DFT results

the gas-phase reaction MoOF4 + SiCl(OSiH3)3 → MoOClF3 + SiF(OSiH3)3, second reactant: a molecular model of a chloride; surface modeled: silica / ωB97X-D3(BJ) / newly formed Mo–Cl bond distance in product 1: 2.26 Å / MBO(Mo–Cl) for the new bond in the first product: 1.08 / Hirshfeld stockholder charge on the first product's molybdenum atom: 1.05 e / newly formed Si–F bond distance in product 2: 1.58 Å / MBO(Si–F) for the new bond in the second product: 1.22 / Hirshfeld net atomic charge on the silicon atom at the site of reaction in the second product: 0.63 e
gaseous MoCl(NMe2)⁻, sextet, anion of: chloro(dimethylamido)molybdenum / ωB97X-D3(BJ) (remark: a ground state's spin is unsure) / Mo–Cl separation: 2.474 Å / Mo–N separation: 2.107 Å / bond angle ∠(Cl–Mo–N): 180 deg